Calculated properties

crystal, space group, system, method, remark, VBM depth below vacuum [eV]
BiSb₃Te₆, -, nanosheet, PBEsol+D3(BJ), doubtful, 4.11
monoclinic NbSnS₃Se, "Cm, no. 8", "nanosheet, 2 layers", rVV10, -, 5.76